First-principles data

At the a collision-limit estimate on CCSD(T)//PBE0-D3(BJ) level, the gas-phase reaction AlBr → Al + Br (remark: not checked against measurements) shows a log10(k∞,max/s⁻¹) at 200 °C of -32.6, a log10(k∞,max/s⁻¹) at 300 °C of -24.2 and a log10(k∞,max/s⁻¹) at 400 °C of -18.4. According to a collision-limit estimate on PBE0-D3(BJ), the gas-phase reaction Y(dmap)3 → Y(dmap)2 + dmap (dmap: 1-dimethylamino-2-propoxo) (remark: not checked against measurements; the functionals disagree widely) has a log10(k∞,max/s⁻¹) at 200 °C of -34.2, a log10(k∞,max/s⁻¹) at 300 °C of -24.5 and a log10(k∞,max/s⁻¹) at 400 °C of -17.6. According to a collision-limit estimate on ωB97M(2)//PBE0-D3(BJ), the gas-phase reaction ZrF3(OH) → ZrF3 + OH (remark: not checked against measurements) has a log10(k∞,max/s⁻¹) at 200 °C of -42.0, a log10(k∞,max/s⁻¹) at 300 °C of -31.7 and a log10(k∞,max/s⁻¹) at 400 °C of -24.5. At the a collision-limit estimate on ωB97M(2)//PBE0-D3(BJ) level, the gas-phase reaction AlH3(SMe2) → AlH3 + Me2S (remark: not checked against measurements) shows a log10(k∞,max/s⁻¹) at 200 °C of 7.3, a log10(k∞,max/s⁻¹) at 300 °C of 8.9 and a log10(k∞,max/s⁻¹) at 400 °C of 10.0. At the a collision-limit estimate on r2SCAN-D4//PBE0-D3(BJ) level, the gas-phase reaction [Sc(SH)3]2 → 2 Sc(SH)3 (remark: not checked against measurements) shows a log10(k∞,max/s⁻¹) at 200 °C of -3.2, a log10(k∞,max/s⁻¹) at 300 °C of 0.9 and a log10(k∞,max/s⁻¹) at 400 °C of 3.8. At the a collision-limit estimate on CCSD(T)//PBE0-D3(BJ) level, the gas-phase reaction InCl2(Me-amd) → InCl2 + Me-amd (Me-amd: N,N'-dimethylacetamidinato) (remark: not checked against measurements; the program warned about an electronic state) shows a log10(k∞,max/s⁻¹) at 200 °C of -20.9, a log10(k∞,max/s⁻¹) at 300 °C of -13.8 and a log10(k∞,max/s⁻¹) at 400 °C of -8.9. According to a collision-limit estimate on r2SCAN-D4//PBE0-D3(BJ), the gas-phase reaction BiHMe2 → BiMe2 + H (remark: not checked against measurements) has a log10(k∞,max/s⁻¹) at 200 °C of -10.3, a log10(k∞,max/s⁻¹) at 300 °C of -5.6 and a log10(k∞,max/s⁻¹) at 400 °C of -2.4. At the a collision-limit estimate on r2SCAN-D4//PBE0-D3(BJ) level, the gas-phase reaction ZrH(OMe)3 → Zr(OMe)3 + H (remark: not checked against measurements) shows a log10(k∞,max/s⁻¹) at 200 °C of -15.9, a log10(k∞,max/s⁻¹) at 300 °C of -10.1 and a log10(k∞,max/s⁻¹) at 400 °C of -6.0.